Simulation summary

| Crystal | Space group | Method | Result |
|---|---|---|---|
| C2H10F4MoN2O2 | P-1 | r2SCAN+U+rVV10 | closest N–H contact distance 1.03 Å; closest H–C contact distance 1.09 Å; closest H–F contact distance 1.65 Å; closest Mo–O contact distance 1.70 Å; closest Mo–F contact distance 1.91 Å |
| tetragonal Hf₂FeRu | P4/mmm, #123 | r²SCAN | closest Hf–Fe contact distance 2.74 Å; closest Hf–Ru contact distance 2.79 Å |
| monoclinic Cs₂PuI₅Cl | Cm, #8 | r2SCAN+U | closest Pu–Cl contact distance 2.58 Å; closest Pu–I contact distance 3.00 Å; closest Cs–Cl contact distance 3.63 Å; closest Cs–I contact distance 3.92 Å |
| monoclinic Ca₄RuIr₂ | C2/m, #12 | r²SCAN | closest Ru–Ir contact distance 2.45 Å; closest Ca–Ir contact distance 2.95 Å |
| orthorhombic La₆Mg₅Sn | Cmmm, #65 | r²SCAN | closest La–Mg contact distance 3.37 Å; closest La–Sn contact distance 3.41 Å |
| orthorhombic Ba₂LaCu₄O₈ | Cmmm, #65 | r²SCAN | closest Cu–O contact distance 1.81 Å; closest La–O contact distance 2.52 Å; closest Ba–O contact distance 2.78 Å |
| tetragonal Hf₂NiPtCu₂Al₂ | P4̄m2, #115 | r²SCAN | closest Hf–Cu contact distance 2.64 Å; closest Hf–Ni contact distance 2.64 Å; closest Cu–Al contact distance 2.66 Å; closest Ni–Al contact distance 2.66 Å; closest Pt–Al contact distance 2.71 Å |
| tetragonal Cs₂PuBr₄ | I4/mmm, #139 | r2SCAN+rVV10 | closest Pu–Br contact distance 2.90 Å; closest Cs–Br contact distance 3.53 Å |